First-principles data

With DD-r2SCAN, we obtain for a H–H defect pair (Hᵢ–Hᵢ) in α-Al₂O₃ (global-minimum configuration found for each charge state) (remark: not checked against measurements) a (+2/0) charge transition level above the VBM of 5.15 eV, a pressure coefficient of ε(+2/0) − E_V of -10 meV/GPa and a d(E_C − E_T)/dp, +2/0 level of 60 meV/GPa. Calculations on Si [Fd-3m] (under a constant hydrostatic pressure of 4 GPa, in shear on (111) along [11-2], other stresses relaxed, stress and strain counted from the hydrostatic state) with DFT-PBEsol yield a τ_true(γ = 21%) of 5.82 GPa, a τ_true(γ = 24.5%) of 5.94 GPa, a τ_true(γ = 28%) of 5.87 GPa and a τ_true(γ = 31.5%) of 5.59 GPa. With r2SCAN+SOC + Boltzmann transport with a constant relaxation time, we obtain for GePtSr [P2₁3, no. 198] (r2SCAN-relaxed structure) (remark: the same calculation in r2SCAN missed its lab check on Hall coefficients for a constant mean free path) a low-field ordinary Hall constant at 295 K (positive if hole-like) of 10.9 ×10⁻¹⁰ m³/C. With DFT-r2SCAN, we obtain for In₂O₃ (Ia-3) at a substitutional F doping level of 1.9×10²¹/cm³ (4.17% of O positions) (periodic neutral impurities, r2SCAN lattice of the undoped host, spin-orbit coupling neglected) (remark: the same calculation in HSE06 missed its lab check) a Fermi level with the valence band maximum set to zero of 3.249 eV, an upward shift of the absorption onset energy of 1.626 eV, an electron Drude effective mass of 0.465 mₑ and a ħω_p of 2.38 eV. Calculations on the gas-phase reaction Sc(OMe)3 → Sc(OMe)2 + OMe with ωB97M-V//PBE0-D3(BJ) (remark: not checked against measurements) yield a bond dissociation enthalpy (BDE) at 298 K of 468.3 kJ/mol, a Gibbs free energy of reaction at 298 K and 1 bar of 425 kJ/mol, a Gibbs free energy of reaction at 500 K and 1 bar of 392 kJ/mol and a Gibbs free energy of reaction at 700 K and 1 bar of 360 kJ/mol. With DFT-r2SCAN, we obtain for interstitial O₂ in amorphous In-Ga-O (In:Ga = 1:1) (charge -1, as a superoxide ion, with O bonded to Ga at 2.03 Å, Ga at 2.23 Å, and O bonded to In at 2.45 Å) (remark: a learned potential made the glass) a r(O–O) of 1.312 Å, a highest local vibrational mode frequency of the defect (harmonic, frozen host) of 1199 cm-1 and a mean atoms-in-molecules (AIM) charge of that oxygen of -0.40 e. With r2SCAN+rVV10, we obtain for Ga-doped polar orthorhombic Hf₀.₅Zr₀.₅O₂ (Pca2₁) with Ga on 6.25% of cation sites and charge-compensating vacancies on 1.56% of O sites (lattice-matched to the polar phase's (111) plane under +1% biaxial strain, own minimum-energy orientation, cation disorder from a single Hf₁₅Zr₁₅Ga₂O₆₃ SQS) an ECN(O) of 3.3 and a mean bond length around O of 2.126 Å. With a collision-limit estimate on PBE0-D3(BJ), we obtain for the gas-phase reaction SnMe3(NMe2) → SnMe2(NMe2) + Me (remark: not checked against measurements) a log10 of the upper limit to the high-pressure-limit rate constant (s⁻¹) at 200 °C of -11.0, a log10 of the upper limit to the high-pressure-limit rate constant (s⁻¹) at 300 °C of -5.9 and a log10 of the upper limit to the high-pressure-limit rate constant (s⁻¹) at 400 °C of -2.3. Calculations on interstitial H in non-crystalline In₂O₃ (180-atom supercell, sample 7) with r2SCAN + transition-state theory (remark: a learned potential made the glass; not checked against measurements) yield a H/D diffusivity ratio, D_H/D_D, at 100 °C of 3.1, a H/D diffusivity ratio, D_H/D_D, at 200 °C of 2.4, a H/D diffusivity ratio, D_H/D_D, at 300 °C of 2.2 and a H/D diffusivity ratio, D_H/D_D, at 400 °C of 2.0. With HSE06 ΔSCF on r2SCAN geometries, we obtain for an Al–O defect pair (Al(C)–O(C)) in diamond (C) (charge -1, atom: O with 2 C at 1.40 Å and 1 Al at 1.67 Å, part of the defect) (remark: such values missed their lab check) an O 1s core-level binding energy shift relative to interstitial O in charge state 0 of 0.47 eV. Calculations on the gas-phase dissociative electron attachment e⁻ + cyclohexene → C6H9 (SMILES [CH]1C=CCCC1) + H⁻ with B2GP-PLYP-D3(BJ)//ωB97X-D3(BJ) (remark: not checked against measurements) yield a minimum energy thermochemically required for the reaction at 0 K of 2.98 eV. With DFT-HSE06, we obtain for a vacancy of Ge in unsupported monolayer GeSe in the puckered phase (remark: the carrier is lower when delocalised; one charge is never the lowest in HSE06 (negative U); such values missed their lab check) a (+1/0) charge transition level above the VBM of -0.49 eV, a (+1/0) charge transition level below the CBM of 2.40 eV and an absolute (+1/0) transition level (vacuum level = 0) of -5.60 eV.